Computed values

With DFT (r2SCAN), we obtain for B-doped layered hexagonal AlN (8.33% of cation sites, layers held flat) (lattice-matched in plane to wurtzite (0001), biaxially strained by 0%, one SQS supercell (Al44B4N48)) (remark: not checked against measurements) a lattice constant a of 3.065 Å and a cell parameter c of 4.596 Å.

Calculations on wurtzite Al0.75Sc0.25N doped with 4.17% Y on the cation sites (stress-free, Al34Sc12Y2N48 SQS supercell, one configuration) with r2SCAN+rVV10 (remark: not checked against measurements) yield a lattice constant a of 3.249 Å and a cell parameter c of 5.025 Å.

With DFT-PBEsol, we obtain for the anatase polymorph of TiO2 with 1 O-site vacancy and substitution of 2 Ti by Al per 8 formula units (lowest arrangement found, (001) film at -2% biaxial strain, space group P-1, the ideal anatase cell's axes a ≤ b) (remark: not checked against measurements; the anatase cell is partly reconstructed; functionals give different forms of the anatase cell; its symmetry isn't settled) an a of 3.359 Å, a lattice constant b of 3.573 Å, a unit-cell edge length c of 10.383 Å, a formula-unit volume of 30.32 Å³ and a maximum lattice angle deviation from 90° of 12.6 deg.

With DFT-PBEsol, we obtain for zinc blende GaN with Ca on 16.7% of the cation sites and Ge on 16.7% of the cation sites (stress-free, one quasi-random Ga32Ca8Ge8N48 cell) (remark: not checked against measurements) a lattice constant a of 4.606 Å.